At the r2SCAN meta-GGA level, Pa2CrBaCN4 in Immm shows a crystal density of 9.27 g/cm3, a cohesive energy E_c of 6.25 eV/atom and a D(E_F) of 0.148 per eV per atom.
According to r2SCAN meta-GGA, AlNa2BO4 in I-4 has a crystal density of 2.98 g/cm3, a ΔE vs. competing phases of 49 meV atom⁻¹ and a cohesive energy E_c of 5.49 eV/atom.
According to r2SCAN meta-GGA, NiCr4Sb5 in C2 has a crystal density of 7.11 g/cm3, a ΔE vs. competing phases of 84 meV atom⁻¹, a cohesive energy E_c of 3.22 eV/atom and a D(E_F) of 0.44 per eV per atom.
According to r2SCAN meta-GGA, AcNi2Al5 in Immm has a crystal density of 5.64 g/cm3, a ΔE vs. competing phases of -43 meV atom⁻¹, a cohesive energy E_c of 4.45 eV/atom and a D(E_F) of 0.30 per eV per atom.